Simulation summary

Within rev-vdW-DF2//r2SCAN+rVV10, the reaction Al(hfac)2* + F* → Al vacancy + AlF(hfac)2(g) at a top Al atom (originally bonded to 4 F and 2 O) on amorphous AlOF (in a rebuilt form of the surface, 1.39 nm² cell) (remark: not checked against measurements; a state may be metastable; one site of one small amorphous model) is found to have a desorption energy of the volatile etch product of 3.30 eV. The reaction Ni(CO)2* + 2 Cl* → NiCl2(CO)2(g) at the added Ni atom (originally bonded to 4 Cl) on NiCl2(10-14) with one added NiCl2 unit (1.44 nm² cell) was studied in RPBE//r2SCAN+rVV10 (remark: not checked against measurements; its electronic state is in doubt), where its desorption energy of the volatile etch product equals -0.12 eV. The reaction Hf(CF3COO)4* + 4 H* (on O) → Hf vacancy holding 4 H + Hf(CF3COO)4(g) at a top Hf atom (originally bonded to 5 O) on clean amorphous HfO$_2$ surface (in-plane supercell area: 1.19 nm2) was studied in ωB97M-V//r2SCAN+rVV10 (remark: not checked against measurements; a state may be metastable; crowded by its periodic images; one patch of a glass that a learned potential made), where its desorption energy of the volatile etch product equals 4.59 eV. The reaction YCl* + 2 F* → Y vacancy + YF2Cl(g) at a top Y atom (originally bonded to 3 O and 3 F) on fluorinated bixbyite Y$_2$O$_3$(111) with 3.1 F/nm² (in-plane supercell area: 1.94 nm2) was studied in ωB97M-V//r2SCAN+rVV10 (remark: not checked against measurements), where its desorption energy of the volatile etch product equals 9.03 eV.